When the gas-phase reaction In(iBu)Cl2 → InCl2 + iBu is calculated with PBE0-D3(BJ) (remark: not checked against measurements), the ΔH_diss(298 K) of the bond is 245.1 kJ mol⁻¹ and the ΔS of reaction at T = 298 K and p = 1 bar is 190 J/(mol K).
When an O atom (bonded to 3 Ga; 2.84 Å from the defect) at an O vacancy holding one H (charge +1; as H on metal; the missing O was bonded to 1 Ga and 3 Zn; nearest metals Ga at 1.7 Å, Zn at 2.1 Å, Zn at 2.1 Å, Zn at 2.3 Å and Ga at 3.0 Å) in amorphous In-Ga-Zn oxide (In:Ga:Zn = 1:3:2) is calculated with r2SCAN meta-GGA (remark: such values missed their lab check; a learned potential made the glass), the ¹⁷O quadrupolar coupling constant C_Q is 4.73 MHz and the quadrupolar asymmetry parameter ηQ is 0.48.
We ran harmonic transition-state theory on RPBE//rev-vdW-DF2 on the reaction Ti(CH3CH(CH2)CH3)Br3* + H* → TiBr3* + CH3CH(CH3)CH3* on Al-terminated γ-TiAl(110) (remark: may include the slab's own magnetism; a much lower path may exist) and found that its log10 of the reverse rate coefficient in s⁻¹ per surface site at 300 °C, for unit coverages of the reacting species is -2.7.
When the B20 CoSi(001) / about 10 Å of melt-quenched TaN / B20 CoSi(001) junction (mean of 3 small samples, listed from the bottom up, close-packed rows parallel) is calculated with r2SCAN + Landauer transport (remark: this method missed its lab check on sharp joins of pure metals; a learned potential made the glass; sensitive to the cell, as the crystal has few channels), the specific resistance (resistance × area) is 91.5 fΩ m².
We ran scalar-relativistic LDA on a pair of neutral Mn and Ga atoms in vacuum (lowest electronic state found, head-on collision, by centre-of-mass energy) (remark: not checked against measurements) and found that its minimum internuclear distance at a collision energy of 1 eV is 1.755 Å, its minimum internuclear distance at a collision energy of 3 eV is 1.649 Å, its minimum internuclear distance at a collision energy of 10 eV is 1.458 Å, its minimum internuclear distance at a collision energy of 30 eV is 1.239 Å, its minimum internuclear distance at a collision energy of 100 eV is 0.979 Å and its minimum internuclear distance at a collision energy of 300 eV is 0.751 Å.
We ran ωB97M-V//ωB97X-D3(BJ) on gaseous Ir(OH) (name: hydroxoiridium) (remark: not checked against measurements) and found that its adiabatic ionization energy (AIE) is 8.70 eV.
When an O atom (bonded to 2 In and 1 Ga; 3.24 Å from the defect) at interstitial H (charge -1; as H on metal; nearest metals In at 1.8 Å, Ga at 1.9 Å, Zn at 3.3 Å, In at 3.4 Å and In at 3.4 Å) in non-crystalline In–Ga–Zn oxide with [In]:[Ga]:[Zn] = 2:2:1 is calculated with HSE06 on r2SCAN geometries (remark: such values missed their lab check; a learned potential made the glass; usually not the lowest form at this charge; includes a lasting rearrangement of the glass), the ¹⁷O quadrupolar coupling constant C_Q is 3.05 MHz.
When the reaction Si2H5* → SiH* + SiH4(g) (elimination from an adsorbed fragment; the group's SiH3 leaves with one of its own H atoms) at the two atoms of one dimer (Ge-Si2H5 and Ge-H) on otherwise H-covered Ge(001)-2×1 (2.56 nm² cell) is calculated with HSE06-D3(BJ)//r2SCAN+rVV10 (remark: not checked against measurements), the activation energy from the start of the reaction path is 1.83 eV, the backward barrier from the adsorbed products is 0.09 eV and the Ea,overall incl. desorption (largest energy increase from any state to a later one) is 2.09 eV.
When cyclo[CCCHCHCH]* on Ru/Si-terminated CsCl-type RuSi(110) is calculated with optB88-vdW//rev-vdW-DF2 (remark: the same calculation in rev-vdW-DF2 missed its lab check), the E_f (vs. CH₄(g), H₂(g)) is 6.58 eV.
When the reactant complex of the gas-phase reaction Al(CH3CH(CH3)O)(CH3)2 + Si(NH2)4 → Al(CH3)2(NH2) + Si(NH2)3(OCH(CH3)2) (singlet; second reactant: a molecular model of an amino group; surface modeled: silicon nitride) is calculated with ωB97M-V//ωB97X-D3(BJ) (remark: not checked against measurements), the relative enthalpy ΔH at 298 K (isolated reactants taken as zero) is -116.5 kJ mol⁻¹.
When the reaction O-TaCl4* + BEt3 → O-TaEtCl3* + BEt2Cl (ligand swap with a co-reactant; following O-H* + TaCl5 → O-TaCl4* + HCl; the grafted Ta is bonded to one O and one OH of the surface) on SiO₂(101) surface (α-cristobalite) bearing 4.9 OH/nm² as single silanols (1.63 nm² cell) is calculated with r2SCAN+rVV10 (remark: not checked against measurements), the adsorption energy before reaction, E(adsorbed) − E(separated) is -0.60 eV, the overall reaction energy, from separated reactants to separated products is 0.58 eV, the energy change from the separated reactants to the separated products, at the energetically preferred site found is 0.37 eV, the energy of the adsorbed products relative to the separated reactants, before desorption is 0.08 eV and the E_des of the gaseous product is 0.50 eV.
When the dissociative attachment of a free electron to IrF₃Cl (gas phase, products IrF₃⁻ and Cl) is calculated with CCSD(T)//ωB97X-D3(BJ) (remark: not checked against measurements; a ground state's spin is unsure), the thermodynamic threshold energy at 0 K is -0.18 eV.
When an Al atom (bonded to 4 O at 1.81 to 2.23 Å; 1.6 Å from the defect's centre; 3.7 Å into the amorphous Al2O3 from the interface) at an O vacancy (charge 0; 5.2 Å into the amorphous Al2O3 from the interface) in a stack of amorphous Al₂O₃ on an amorphous InGa₃Zn₂O₈ substrate is calculated with r2SCAN ΔSCF on HSE06 geometries (remark: atoms' shifts narrowly missed their lab check; one small model of the interface; the frozen core made Al's shifts 12% off in test molecules), the core-level shift (CLS) of Al 2p from its mean binding energy inside the pristine (defect-free) amorphous Al₂O₃ is -0.84 eV.
When Ti(NH₃)F₄(a) → Ti(NH₃)F₃(a) + F(a) on TiN(100)-N/Ti is calculated with harmonic transition-state theory on r2SCAN+rVV10//rev-vdW-DF2 (remark: the same calculation in rev-vdW-DF2 missed its lab check on barriers; a lower minimum than the products' lies just after the saddle), the log10 of the reverse rate coefficient in s⁻¹ per surface site at 300 °C, for unit coverages of the reacting species is 8.0.
When the band of the O-H stretch of OH bonded to Al (2 modes per cell) on AlN(0001) covered by 3/4 ML OH + 1/4 ML H₂O at Al atop sites (1.0 nm² cell) is calculated with DFT (PBEsol) (remark: the slab has an unscreened polarization field), the harmonic vibrational frequency (intensity-weighted average) is 3683 1/cm.
When one N2 molecule in glassy Ta₂O₅ is calculated with PBE0-D3(BJ) on r2SCAN+rVV10 geometries (remark: not checked against measurements; a learned potential made the glass), the E_sol (most stable site, vs. free gas, < 0 if bound, median of 5 cells) is 0.22 eV.
We ran LAK on r2SCAN geometries on a hydroxyl's O at interstitial H (charge +1) in amorphous In-Ga-Zn oxide (In:Ga:Zn = 3:1:1) (remark: such values missed their lab check; a learned potential made the glass; some sites include a lasting rearrangement of the glass) and found that its ¹⁷O C_Q magnitude (mean of 16 sites) is 5.79 MHz, its min abs(C_Q) of ¹⁷O over 16 sites is 3.93 MHz, its largest absolute ¹⁷O NQCC (C_Q) of 16 oxygen sites is 7.31 MHz and its 1σ spread in the magnitude of C_Q(¹⁷O) across 16 sites is 0.99 MHz.
We ran HSE06+rVV10 on r2SCAN+rVV10 geometries on one V atom on a free-standing 1H-WS₂ monolayer with a top-bottom S vacancy pair at the closest possible separation (where it lands, in a periodic sheet of 79 atoms) and found that its highest occupied molecular orbital (HOMO) energy with respect to the vacuum on the atom's side of the sheet is -5.54 eV and its LUMO energy relative to the vacuum level on the atom's side is -3.86 eV.
We ran DFT (PBEsol) on monoclinic (P21/c) ZrO₂ with La on 6.25% and Si on 3.12% of cation sites and compensating vacancies on 1.56% of O sites (stress-free, one quasi-random Zr29La2SiO63 cell) (remark: not checked against measurements; the monoclinic phase is strongly distorted) and found that its smallest pseudocubic lattice constant is 5.183 Å, its intermediate pseudocubic lattice constant is 5.221 Å and its max(apc, bpc, cpc) is 5.348 Å.
When the reaction TiCl4 → TiCl3* + Cl* at a full inhibitor layer of acetylacetone (enol) (bound by Hacac → C5H7O2* + ½ H2; 2.5 per nm²), less one molecule per cell, on bare (0001) face of ruthenium (1.57 nm² cell) is calculated with optB88-vdW//r2SCAN+rVV10 (remark: not checked against measurements; from a constrained structure, not a true saddle; other bonds change too), the transition-state level, with the zero of energy at the separated reactants is -1.85 eV and the change in transition-state energy due to the inhibitor (inhibited − uninhibited, most favorable site on each) is 0.82 eV.
When the reaction Me-amd* → CH3NC(CH3)NCH2* + H* on Al/Rh-terminated RhAl(110) (Me-amd: N,N'-dimethylacetamidinate) is calculated with rev-vdW-DF2 (remark: this method missed its lab check), the Ea from the adsorbed reactant is 0.69 eV.
We ran PBEsol at r2SCAN's lattice on a Hᵢ-Hᵢ pair in ferroelectric orthorhombic hafnium(IV) oxide (charge 0, C1 symmetry) and found that its H-H bond distance at the defect site is 0.774 Å.
When the gas-phase dissociative electron attachment e⁻ + TaCl3(OiPr) → TaCl3 + OiPr⁻ is calculated with B2GP-PLYP-D3(BJ)//ωB97X-D3(BJ) (remark: not checked against measurements; a ground state's spin is unsure), the thermodynamic threshold energy at 0 K is 3.02 eV.
We ran HSE06 hybrid DFT on N on O's site in amorphous In-Zn oxide (In:Zn = 1:1) (at an O site originally bonded to In at 2.08 Å, In at 2.09 Å, In at 2.26 Å, In at 2.33 Å, Fermi level at the conduction band minimum, against ½N2 and ½O2) (remark: a learned potential made the glass; not checked against measurements, and a related check on crystals missed; a single hole may be bound too weakly; one site in one model) and found that its defect formation energy, q = 0 is 5.19 eV.